Calculations on a neutral Nb-on-Mo antisite in MoV₂Nb [P4/mmm] (32-atom host supercell, chemical potentials taken from the elemental phases) with r2SCAN yield an energy of formation of 0.45 eV.
Calculations on a neutral interstitial B atom in Ru₄NbTi₃ [P4/mmm] (32-atom host supercell, chemical potentials taken from the elemental phases) with PBEsol (remark: doubtful) yield an energy of formation of 0.70 eV.
With r2SCAN, we obtain for a neutral missing Pt atom (next to 6 Pt and 6 Rh) in Pt₅Rh₃ [I4/mmm] (supercell of 32 atoms, under rhodium-rich conditions) an energy of formation of 1.13 eV.
With r2SCAN, we obtain for a neutral interstitial O atom in Zn₂RhLa₆ [P-62m] (27-atom host supercell, chemical potentials taken from the elemental phases) an energy of formation of -5.30 eV.
Calculations on a neutral Al-on-Ta antisite (site 2 of 2) in AlMoTa₂N₂ [P2₁/m] (24-atom host supercell, chemical potentials taken from the elemental phases) with r2SCAN yield an energy of formation of 0.11 eV.
Calculations on a neutral Sc interstitial in BaSc2Se4O12 [P-1] (38-atom cell, from the pure elements) with r2SCAN yield an energy of formation of -2.85 eV.
With HSE06, we obtain for a neutral missing Rh atom in GaRhLi₂ [F-43m] (32-atom host supercell, chemical potentials taken from the elemental phases) (remark: doubtful: it includes the strain energy of another functional's geometry) an energy of formation of 1.55 eV.
With HSE06, we obtain for a neutral missing Ge atom in SnYb₂Ge₂ [P4/mbm] (30-atom host supercell, chemical potentials taken from the elemental phases) (remark: doubtful: it includes the strain energy of another functional's geometry) an energy of formation of 0.65 eV.
Calculations on a neutral missing S atom (site 2 of 4) in Zn₃MgS₂Se₂ [P3m1] (64-atom host supercell, chemical potentials taken from the elemental phases) with SOGGA (remark: doubtful: it includes the strain energy of another functional's geometry) yield an energy of formation of 3.74 eV.
With PBEsol, we obtain for a neutral missing Fe atom (site 3 of 3) in IrFe₃Sr₄Si₄ [P-4m2] (24-atom host supercell, chemical potentials taken from the elemental phases) an energy of formation of 1.24 eV.
With optB88-vdW, we obtain for a neutral S-on-Se antisite (site 3 of 4) in PtSn₂S₂Se₄ [P3m1] (63-atom host supercell, chemical potentials taken from the elemental phases) (remark: doubtful: it includes the strain energy of another functional's geometry) an energy of formation of -0.20 eV.
With PBEsol, we obtain for a neutral interstitial C atom in SnHf₂Sb₃ [P-4m2] (24-atom host supercell, chemical potentials taken from the elemental phases) an energy of formation of 1.66 eV.